First-principles data

Compound, Symmetry, System, Method, Remark, Surface energy [J m⁻²]
Ti2Te3, C2/m, "(010) surface, 5.6 Å film", GGA-PBEsol, -, 0.86
hexagonal RhZn₂Al₆, #189, "(10-10) facet, 18.4 Å thick layer", HSE06, doubtful: it includes the strain energy of another functional's geometry, 0.87
orthorhombic Ni₅Si, #65, "(010) facet, 10.2 Å thick layer", GGA-PBEsol, -, 2.64
Ni6Zn8Ga, R-3, "(0001) surface, 9.7 Å film", GGA-PBEsol, -, 1.47
PdSn, P63/mmc, "(10-10) surface, 14.1 Å film", r2SCAN+rVV10, -, 1.24
rhombohedral RhCo₂Al₄, #166, "(10-11) facet, 10.4 Å thick layer", PET-OMat-S (machine-learned potential), -, 1.88
Ce2Fe2O3S2, I4/mmm, "(100) surface, 5.8 Å film", MACE-MPA-0 (machine-learned potential), -, 0.62
VMo11, Immm, "(001) surface, 19.8 Å film", HSEsol, doubtful: it includes the strain energy of another functional's geometry, 3.44
tetragonal Pt₄Au₅, #139, "(110) facet, 12.1 Å thick layer", HSE06, doubtful: it includes the strain energy of another functional's geometry, 1.66
L21 TiPd₂Al, -, "(110) facet, 6.6 Å thick layer", HISS, doubtful: it includes the strain energy of another functional's geometry, 1.58
MgHfSn2, R-3m, "(10-10) surface, 5.7 Å film", r²SCAN, -, 0.86
monoclinic LiBaGaP₂, #12, "(100) facet, 10.8 Å thick layer", LDA, doubtful: it includes the strain energy of another functional's geometry, 0.98
hexagonal La₃IrSn₃Ge₂, #189, "(10-10) facet, 13.2 Å thick layer", GGA-PBEsol, "doubtful: the cells may differ in a second way, such as a distortion that only some of them made, so their differences needn't come from the stated change", 0.69
tetragonal ScGeTaO₆, #102, "(100) facet, 9.3 Å thick layer", r2SCAN+D3(BJ), -, 1.41
tetragonal RuRh₈, #139, "(100) facet, 16.0 Å thick layer", GGA-PBEsol, -, 2.89
hexagonal Sc₃GaO, #194, "(10-10) facet, 5.3 Å thick layer", r2SCAN+rVV10, -, 1.47
trigonal Ni₂AgCuIn₂, #156, "(11-20) facet, 6.5 Å thick layer", GGA-PBEsol, -, 1.09
tetragonal FeZn, #123, "(110) facet, 8.9 Å thick layer", MACE-MPA-0 (machine-learned potential), -, 1.49
cubic Y₂CoZn, #225, "(110) facet, 9.6 Å thick layer", MACE-MPA-0 (machine-learned potential), -, 0.97
trigonal BiF₃, #165, "(0001) facet, 10.7 Å thick layer", GGA-PBEsol, -, 0.31
monoclinic CsHgFCl₂, #11, "(010) facet, 6.7 Å thick layer", r²SCAN, "doubtful: the cells may differ in a second way, such as a distortion that only some of them made, so their differences needn't come from the stated change", 0.16
tetragonal PbSnSe₂, #129, "(101) facet, 8.0 Å thick layer", PET-MAD-S 1.6 (machine-learned potential), -, 0.26
cubic Ba₂OsH₆, #225, "(111) facet, 13.8 Å thick layer", GGA-PBEsol, -, 0.42
cubic TiMnIrZn, #216, "(110) facet, 6.3 Å thick layer", mBEEF, doubtful: it includes the strain energy of another functional's geometry, 1.82